## diamond cubic silicon (Fd-3m), defect pair of a Te substitutional and a Ga substitutional (TeSi–GaSi), charge 0, spin 1/2, about C3v symmetry, nucleus: Si with 4 Si at 2.35 to 2.36 Å, 3.65 Å from the atom with the most spin, mean of 6 alike
DD-PBE0 on HSE06 geometries results
remark: the cell is far too small for this state; sensitive to the k-mesh; the isotropic part lacks core polarization
isotropic ²⁹Si hyperfine coupling a: -9.71 MHz
axial ²⁹Si hyperfine coupling b (A∥ = a + 2b): -0.44 MHz

## zinc-blende SiGe, S replacing Si (SSi), an ordered alloy, charge +1, spin 1/2, about Td symmetry, nucleus: Si with 4 Ge at 2.39 to 2.41 Å, 2.39 Å from the atom with the most spin, mean of 12 alike
PBEsol on HSE06 geometries results
remark: the isotropic part lacks core polarization
isotropic ²⁹Si hyperfine coupling a: 2.51 MHz
axial ²⁹Si hyperfine coupling b (A∥ = a + 2b): 0.13 MHz

## 4H-silicon carbide, defect pair of S replacing C and B replacing Si (SC–BSi), 4H polytype, charge 0, spin 1/2, on the hexagonal site of C and the hexagonal site of Si, about Cs symmetry, nucleus: Si with 4 C at 1.88 to 1.89 Å, 3.1 Å from the atom with the most spin, mean of 2 alike
DD-PBE0 on HSE06 geometries results
remark: the cell is far too small for this state; sensitive to the k-mesh; rough, as it's sensitive to the k-mesh; the isotropic part lacks core polarization
isotropic ²⁹Si hyperfine coupling a: -25.4 MHz
axial ²⁹Si hyperfine coupling b (A∥ = a + 2b): -1.44 MHz

## α-quartz silica, defect pair of Ge replacing Si and Ga replacing Si (GeSi–GaSi), charge +1, spin 1, about C1 symmetry, nucleus: Si with 4 O at 1.58 to 1.70 Å, 3.57 Å from the atom with the most spin
HSE06 results
remark: the isotropic part lacks core polarization
isotropic ²⁹Si hyperfine coupling a: 15.4 MHz
axial ²⁹Si hyperfine coupling b (A∥ = a + 2b): 0.41 MHz

## monoclinic HfO2 (P21/c), Al on Hf's site next to Si on Hf's site, charge 0, spin 1/2, about C1 symmetry, nucleus: Si with 4 O at 1.64 to 1.66 Å, part of the defect, 2.87 Å from the atom with the most spin
PBEsol on HSE06 geometries results
remark: a lower, rearranged state exists; the isotropic part lacks core polarization
isotropic ²⁹Si hyperfine coupling a: 16.2 MHz
axial ²⁹Si hyperfine coupling b (A∥ = a + 2b): -0.58 MHz

## β-Si3N4 (P63/m), P on Si's site next to Ti on Si's site, charge -2, spin 1/2, about C1 symmetry, nucleus: Si with 4 N at 1.67 to 1.77 Å, 2.96 Å from the atom with the most spin
PBEsol on HSE06 geometries results
remark: the isotropic part lacks core polarization
isotropic ²⁹Si hyperfine coupling a: -23.0 MHz
axial ²⁹Si hyperfine coupling b (A∥ = a + 2b): -0.63 MHz

## rutile germanium dioxide (P4_2/mnm), defect pair of Si replacing Ge and Ga replacing Ge (SiGe–GaGe), charge +1, spin 1, about Cs symmetry, nucleus: Si with 6 O at 1.73 to 1.85 Å, part of the defect, 4.62 Å from the atom with the most spin
HSE06 results
remark: the isotropic part lacks core polarization
isotropic ²⁹Si hyperfine coupling a: 9.97 MHz
axial ²⁹Si hyperfine coupling b (A∥ = a + 2b): -0.30 MHz

## ZrSiO4 (I41/amd), La on Zr's site next to a vacancy of O, charge +2, spin 1/2, about C1 symmetry, nucleus: Si with 4 O at 1.60 to 1.65 Å, 1.65 Å from the atom with the most spin
DD-PBE0 on HSE06 geometries results
remark: the defect's images may have set the spin's place; the isotropic part lacks core polarization
isotropic ²⁹Si hyperfine coupling a: 25.9 MHz
axial ²⁹Si hyperfine coupling b (A∥ = a + 2b): -0.92 MHz

## Si2N2O (Cmc21), P on Si's site next to P on Si's site, charge -1, spin 1/2, about C1 symmetry, nucleus: Si with 1 O at 1.63 Å and 3 N at 1.70 to 1.74 Å, 3.8 Å from the atom with the most spin
PBEsol on HSE06 geometries results
remark: this charge is never the stable one; the isotropic part lacks core polarization
isotropic ²⁹Si hyperfine coupling a: -5.41 MHz
axial ²⁹Si hyperfine coupling b (A∥ = a + 2b): -0.58 MHz